Crystal, Space group, System, Functional, Remark, E_surf [J/m2]
(110)-oriented cubic InMgNiRh surface, F4̄3m, 6.6 Å film, LDA, doubtful: it includes the strain energy of another functional's geometry, 1.55
(100)-oriented tetragonal Ag₈Au surface, I4/mmm, 8.6 Å film, PBEsol, -, 1.19
(0001)-oriented rhombohedral Mo₂V₂W surface, R3̄m, 17.7 Å film, LDA, doubtful: it includes the strain energy of another functional's geometry, 3.43
Pd2Sn, P-62m, "(10-10) surface, 19.2 Å film", r²SCAN+SOC, doubtful: it includes the strain energy of another functional's geometry, 1.34